Calculated properties

r²SCAN with HSE06 band edges run on tetragonal scheelite lutetium niobate, nitrogen on the oxygen site, at the defect's most favorable μ limit (remark: further charges may be stable) finished: formation energy in the +3 charge state with the Fermi level at the valence band maximum = -2.13 eV, formation energy in the +2 charge state with the Fermi level at the valence band maximum = -1.10 eV, formation energy in the +1 charge state with the Fermi level at the valence band maximum = 0.87 eV, formation energy in the 0 charge state with the Fermi level at the valence band maximum = 2.74 eV, formation energy in the -1 charge state with the Fermi level at the valence band maximum = 4.58 eV
r2SCAN run on Cu2CdSiS4 (Pmn21), neutral Cd vacancy, Cd-rich finished: ΔE_f = 1.95 eV
r²SCAN+rVV10 run on Ca4AsNTe (Cmcm), neutral As vacancy, As-rich finished: ΔE_f = 4.16 eV
HSE06 run on m-hafnium oxide, complex formed by scandium on the hafnium site and scandium on the hafnium site finished: (0/2-) level relative to the valence band maximum = 1.25 eV, (0/2-) level's depth below the conduction band minimum = 4.43 eV
DD-RSH-CAM run on Ba2NH (barium nitride hydride) (#166), vacant nitrogen site (remark: further charges may be stable) finished: (3+/2+) level relative to the valence band maximum = 0.62 eV, (3+/2+) level's depth below the conduction band minimum = 1.79 eV, (2+/1+) level relative to the valence band maximum = 1.61 eV, (2+/1+) level's depth below the conduction band minimum = 0.80 eV
r²SCAN with HSE06 band edges run on Ca5(BO3)3F (#8), vacant calcium site, Wyckoff position 4b at (0.11, 0.38, 0.29) finished: N_unpaired (q = -1) = 1, N_unpaired (q = -2) = 0.00
r2SCAN run on LaCu4GeP2 (P4/nmm), neutral Ge vacancy, Ge-rich finished: defect formation energy (no ionic relaxation) = 1.72 eV, total magnetic moment change ΔM = 0.0 μB
r²SCAN with HSE06 band edges run on CdGa4As4Se (#160), vacant arsenic site, 3a position with (x, y, z) = (0, 0, 0.05) (remark: further charges may be stable) finished: ZPL for capture of a valence-band hole (initial charge state 0) = 0.59 eV, reorganization energy for hole capture by the q = 0 defect = 0.48 eV, average phonon energy for hole capture in charge state 0 = 14 meV, classical NMP hole-capture barrier (initial charge state 0) = 0.01 eV